First-principles data

Ge(111), with one H on each top Ge atom, etch step (*Ge)GeCl3 → *GeCl + GeCl2(g) (GeCl2 leaving; once the site has reacted with 2 HCl), 1.25 nm² cell by r2SCAN+rVV10 (remark: may include the relief of strain in an etched pit) => change in the cell's outward dipole (after the step, with any gaseous product gone, from the surface before the step) 0.32 e Å
a-Si3N4 with 4.3 NH2/nm² and 4.3 NH/nm², etch step (*N)2(*NH)Si(NH2) + HF(g) → (*N)(*NH)SiF(NH2) + *NH (HF breaking the Si-N back bond (to *N)), initial coordination shell of the reacting Si: 4 N at 1.71, 1.71, 1.81 and 1.85 Å, scissile bond 1.85 Å, supercell area 1.16 nm² by r2SCAN+rVV10 (remark: its edge-sharing tetrahedra may be unusually reactive; one patch of a glass that a learned potential made; one site of one small amorphous model; the surface is metastable, as it has a lower form) => change in the cell's outward dipole (with the products adsorbed, from the surface before the step) -0.07 e Å
(10-10) face of GaN with one F adsorbed on each topmost Ga site and one H on each topmost N site, etch step *GaF + *NH + HCl(g) → *GaF-Cl + *NH-H (HCl splitting its H-Cl bond over GaF and NH), 0.99 nm² surface cell by r2SCAN+rVV10 => change in the cell's outward dipole (with the products adsorbed, from the surface before the step) -0.09 e Å
SiO2 (amorphous, free surface OH: 1.4 nm⁻²), etch step (*O)SiF3 + HF(g) + H2O(g) → *OH + H2O(g) + SiF4(g) (HF breaking the last Si-O back bond, with H2O as the proton's relay; once the site has reacted with 2 HF), Si site with initial Si-F bond lengths of 1.56, 1.57 and 1.58 Å and Si-O of 1.59 Å, cleavage of the 1.59 Å bond, 1.45 nm² surface cell by r2SCAN+rVV10 (remark: one patch of a glass that a learned potential made; one site of one small amorphous model; the surface is metastable, as it has a lower form) => change in the cell's outward dipole (after the step, with any gaseous product gone, from the surface before the step) 0.19 e Å
Si(100)-(2×1), with one H on each dimer atom, reaction Si-H* + ZrI4 → Si-ZrI3* + HI (ligand exchange on a hydrogen-ended surface), 1.18 nm² cell by r2SCAN+rVV10 => change in the cell's outward dipole (at the transition state, from the surface before the step) -0.36 e Å, Hirshfeld charge of the reacting Si atom (at the transition state) -0.09 e, Hirshfeld charge of the reacting H atom (at the transition state) -0.05 e, Hirshfeld charge of the reacting Zr atom (at the transition state) 0.67 e, Hirshfeld charge of the reacting I atom (at the transition state) -0.05 e, change in the cell's outward dipole (after the step, with any gaseous product gone, from the surface before the step) -0.15 e Å
hydroxylated monoclinic HfO2(-111), with 2.3 terminal OH and 2.3 bridging OH per nm², reaction O-H* + GeI4 → O-GeI3* + HI (first ligand exchange), 1.31 nm² cell by r2SCAN+rVV10 => change in the cell's outward dipole (after the step, with any gaseous product gone, from the surface before the step) 0.03 e Å
bare α-Al2O3(0001), reaction WCl5 → WCl4* + Cl* (dissociative adsorption), 1.37 nm² supercell by r2SCAN+rVV10 => change in the cell's outward dipole (with the products adsorbed, from the surface before the step) -0.61 e Å
GaP(110), otherwise clean, reaction H* + H* → H2(g) (recombinative desorption) at two top atoms that face each other across a trough (Ga-H and P-H), 1.25 nm² supercell by r2SCAN+rVV10 => change in the cell's outward dipole (at the transition state, from the surface before the step) 0.02 e Å, change in the cell's outward dipole (after the step, with any gaseous product gone, from the surface before the step) -0.03 e Å
clean AlAs(001)-c(4×4)β, reaction PH2C(CH3)3(g) → PHC(CH3)3* + H* (dissociative adsorption) at the two atoms of one dimer (bare As and bare As), middle dimer of its block, 1.28 nm² cell by r2SCAN+rVV10 (remark: other bonds change too) => change in the cell's outward dipole (with the products adsorbed, from the surface before the step) 0.53 e Å
Si0.5Ge0.5(100)-(2×1):F (one F per dimer atom), etch step H(g) → H (on the site's neighbour Ge), with the surface's Ge-Ge parted (the first reaction of H• near the Si-Ge back bond of (*Ge)(*GeF)(*Si)SiF), near the site: one Ge that starts bonded to Si at 2.39, Ge at 2.44, Ge at 2.44 and Ge at 2.45 Å, 1.22 nm² cell by r2SCAN+rVV10 (remark: one random arrangement of the alloy) => change in the cell's outward dipole (with the products adsorbed, from the surface before the step) -0.03 e Å
clean hexagonal La2O3(0001), etch step *OH + *OH → *O + H2O(g) (H2O forming from OH and a neighbouring OH; once the site has reacted with 2 HBr), 1.20 nm² surface cell by r2SCAN+rVV10 => change in the cell's outward dipole (at the transition state, from the surface before the step) 0.02 e Å, highest occupied level of the slab (after the step, with any gaseous product gone, relative to vacuum) -6.51 eV, lowest unoccupied level of the slab (after the step, with any gaseous product gone, relative to vacuum) -2.41 eV, change in the cell's outward dipole (after the step, with any gaseous product gone, from the surface before the step) -0.07 e Å
monolayer MoS2 with a top-layer S vacancy fraction of 1/16, etch step COF2(g) → COF (near the surface, with no covalent bond to it) + F (on 3 Mo) (COF2 breaking its C-F bond), 1.40 nm² surface cell by r2SCAN+rVV10 => change in the cell's outward dipole (at the transition state, from the surface before the step) 0.02 e Å, change in the cell's outward dipole (with the products adsorbed, from the surface before the step) -0.53 e Å
pristine AlN(11-20), reaction GeH4(g) → GeH3* + H* (dissociative adsorption; GeH3 goes to the N atom and H to the Al atom) at two bonded surface atoms (bare Al and bare N), 1.07 nm² supercell by r2SCAN+rVV10 => change in the cell's outward dipole (at the transition state, from the surface before the step) 0.01 e Å, change in the cell's outward dipole (with the products adsorbed, from the surface before the step) 0.07 e Å
bare (110)-oriented rutile SnO2 surface, etch step *OH + *OH → *O + H2O(g) (H2O forming from OH and a neighbouring OH; once the site has reacted with 2 HBr), 1.29 nm² surface cell by r2SCAN+rVV10 (remark: sensitive to the slab's thickness) => change in the cell's outward dipole (at the transition state, from the surface before the step) -0.16 e Å, highest occupied level of the slab (after the step, with any gaseous product gone, relative to vacuum) -7.32 eV, lowest unoccupied level of the slab (after the step, with any gaseous product gone, relative to vacuum) -6.45 eV, change in the cell's outward dipole (after the step, with any gaseous product gone, from the surface before the step) -0.08 e Å
H-covered 4H-SiC(11-20), neutral P atom on C's site, 1.07 nm² cell by r2SCAN+rVV10 => change in the cell's outward dipole (with P in the top atomic layer, from the slab with P in the fifth atomic layer) -0.11 e Å, change in the cell's outward dipole (with P in the second atomic layer, from the slab with P in the fifth atomic layer) -0.21 e Å, change in the cell's outward dipole (with P in the third atomic layer, from the slab with P in the fifth atomic layer) 0.03 e Å, change in the cell's outward dipole (with P in the fourth atomic layer, from the slab with P in the fifth atomic layer) 0.01 e Å, change in the cell's outward dipole (with P in the top atomic layer, without that site's H, from the slab with P in the fifth atomic layer) -0.10 e Å
bare wurtzite ZnO(10-10), reaction NH3 → NH2* + H* (dissociative adsorption), 1.34 nm² supercell by r2SCAN+rVV10 => change in the cell's outward dipole (with the products adsorbed, from the surface before the step) 0.02 e Å